Computed values

[HSE06] NbC2 [P6/mmm], on the lattice of NbB2: D(E) averaged from about 0.2 eV below to about 0.2 eV above E_F = 0.429 states/eV per atom, Fermi velocity averaged over the Fermi surface = 8.895 10⁵ m/s
[PET-OMat-S (machine-learned potential)] Fe3PtNi4 [Pmmm, orthorhombic], -0.5% uniaxial strain along [100]: total energy per atom referenced to zero strain = 0.239 meV/atom, σ (uniaxial, tension positive) = -1.266 GPa